Calculated properties

## WMoSSe3 [P3m1], In substituting for Mo, 1 in 4
PBE+D3(BJ) results
substitution energy: 4.69 eV

## CrSiTe3 [R-3], Ga substituting for Si, 1 in 6
DFT (LDA) results
remark: doubtful: it includes the strain energy of another functional's geometry
substitution energy: 0.00 eV

## NbP (niobium phosphide) [I4₁md, tetragonal], hafnium dopant on a niobium site, 1 out of 18
revTPSS results
remark: doubtful: it includes the strain energy of another functional's geometry
substitution energy: -0.21 eV

## 2H-lead iodide, antimony dopant on a lead site, -0.75% biaxial strain in the (0001) plane, 1/9 doping
MACE-MPA-0+D3(BJ) (machine-learned potential) results
substitution energy: 1.36 eV

## WSSe, bromine dopant on a selenium site in a sheet, 1 out of 12
DFT-PBEsol results
remark: doubtful
substitution energy: 1.57 eV

## SnGeO₄ [Cmmm, orthorhombic], indium dopant on a germanium site, 1 out of 4
PET-OMat-S (machine-learned potential) results
substitution energy: 1.91 eV

## BiSb₃Se₃Te₃ [P1, triclinic], cadmium dopant on an antimony site (next to 2 Se and 4 Te), 1 out of 9
PBEsol+D3 results
remark: doubtful: it includes the strain energy of another functional's geometry
substitution energy: -0.28 eV

## MoSSe [P-6m2], Bi substituting for Mo (next to 6 Se), 1 in 8
rev-vdW-DF2 results
remark: doubtful
substitution energy: 5.73 eV

## Mo₃Si (trimolybdenum silicide) [Fm3̄m, cubic], gallium dopant on a silicon site, 1 out of 8
DFT-r2SCAN results
substitution energy: 0.61 eV

## AlGaPSb [R3m, rhombohedral], germanium dopant on an aluminum site, 1 out of 7
PET-OMat-S (machine-learned potential) results
substitution energy: 0.62 eV

## Al₂Bi₂Cu₂S₃Cl₈ [P6₃/m, hexagonal], lead dopant on a bismuth site, 1 out of 4
PBE+D3(BJ) results
substitution energy: -0.27 eV

## half-Heusler yttrium platinum bismuthide, silver dopant on a platinum site, 1 out of 8
SevenNet-l3i5 (machine-learned potential) results
substitution energy: 1.38 eV

## BaNi2P4 [I4/mmm], Ca substituting for Ba, 1 in 4
DFT-PBEsol results
substitution energy: 0.62 eV

## Sc₇Cl₁₀ (heptascandium decachloride) [C2/m, monoclinic], phosphorus dopant on a chlorine site (site 2 of 5), 1 out of 20
DFT-PBEsol results
substitution energy: 2.65 eV

## Al₄GaInAs₆ [P2, monoclinic], tin dopant on an arsenic site (next to 4 Al), 1 out of 12
SevenNet-0 (machine-learned potential) results
substitution energy: 1.43 eV

## Al₃GaO₆ [R3, rhombohedral], tin dopant on a gallium site, 1 out of 4
DFT-PBE results
remark: doubtful: it includes the strain energy of another functional's geometry
substitution energy: 3.77 eV

## MgAg [P4/mmm], Au substituting for Ag, under +1.5% of biaxial strain in the (001) plane, 1 in 16
optB88-vdW results
remark: doubtful: it includes the strain energy of another functional's geometry
substitution energy: -0.75 eV

## TiS₂ (titanium disulfide) [I4₁/amd, tetragonal], niobium dopant on a titanium site, 1 out of 8
revPBE results
remark: doubtful: it includes the strain energy of another functional's geometry
substitution energy: 0.85 eV

## PbS (lead sulfide) [I4/mmm, tetragonal], chlorine dopant on a sulfur site, -0.5% biaxial strain in the (001) plane, 1/16 doping
MACE-MPA-0 (machine-learned potential) results
substitution energy: -0.58 eV

## MoN (molybdenum mononitride) [P6₃/mmc, hexagonal], oxygen dopant on a nitrogen site, 1 out of 16
WC results
remark: doubtful: it includes the strain energy of another functional's geometry
substitution energy: -0.16 eV

## GaCaGe [P6₃/mmc, hexagonal], silicon dopant on a germanium site, 1 out of 12
DFT-PBE results
remark: doubtful: it includes the strain energy of another functional's geometry
substitution energy: 0.26 eV

## AlScYN₃ [P3m1, trigonal], oxygen dopant on a nitrogen site (next to 3 Al and 3 Sc), 1 out of 12
vdW-DF-cx results
remark: doubtful: it includes the strain energy of another functional's geometry
substitution energy: -2.53 eV

## MgGaInO₄ [R3m, rhombohedral], antimony dopant on a magnesium site, 1 out of 4
DFT-PBE results
remark: doubtful
substitution energy: 5.50 eV

## GeGaSbTe4, Al substituting for Ge in a sheet, 1 in 4
DFT-PBEsol results
substitution energy: -0.73 eV